First-principles data

[r2SCAN] NiCo4Fe5 (P4/mmm): electronic density of states near the Fermi level (within about 0.2 eV) = 0.641 states/eV per atom, spin polarisation in the vicinity of the Fermi level = -56.29 %, max. atomic spin moment ms = 3.053 Bohr magnetons
[PBE] zirconium disilicide (Fddd), (001) facet, 4.5-Å-thick slab (remark: doubtful): electronic density of states near the Fermi level (within about 0.2 eV) = 0.798 states/eV per atom
[LDA] hafnium(IV) telluride (P-3m1): electronic density of states near the Fermi level (within about 0.2 eV) = 0.305 states/eV per atom, Fermi-surface average of vF = 5.258 10⁵ m/s
[PBEsol] β-elemental tin (I41/amd), (101) facet, 22.7-Å-thick slab: electronic density of states near the Fermi level (within about 0.2 eV) = 0.485 states/eV per atom